With PBEsol, we obtain for La substituting for Ce in CePt2 (Fd-3m) (25% La) a M_tot per cell of 1.796 μB and a maximum spin magnetic moment on a single atom of 0.542 μB.
Calculations on As4BeCdGe2 (#82) with r2SCAN yield a transverse sound velocity vt of the polycrystalline aggregate of 2.823 km/s and a Debye temperature ΘD from the average sound velocity of 330.5 K.
With LDA, we obtain for a neutral S_Sn center (site 1 of 3) in NbS10Sn3Ti (#156) (supercell size: 45 atoms, reference: pure elements) (remark: doubtful: it includes the strain energy of another functional's geometry) a ΔEf of 1.96 eV.
With PBEsol, we obtain for a (010)-oriented surface of AuGaTe3 (#2) (12.8 Å thick layer) an ionization potential of 4.61 eV.
With HISS, we obtain for an ultrathin sheet of CaO6S2 (#146) (2L) an ionization potential of 9.89 eV.
Calculations on a (100)-oriented surface of Al4Ca (#139) (6.4 Å thick layer) with r2SCAN+D4 (remark: doubtful: it includes the strain energy of another functional's geometry) yield an E_surf of 1.00 J/m².
Calculations on Mn substituting for Pd in Pt2PdNi6 (P42/mnm) (1 in 4) with PBEsol yield a D(E) averaged from about 0.4 eV below to about 0.4 eV above EF of 1.449 states/eV per atom, a spin polarization ratio near the Fermi energy of -48.17 %, a M_tot per cell of 22.99 μB and a maximum spin magnetic moment on a single atom of 3.254 μB.
With rVV10, we obtain for MoSe2Te2W (#25) a computed maximum bandgap in the neighbourhood of the Fermi energy of 0.685 eV and a computed energy separation between the highest filled and lowest empty states of 0.685 eV.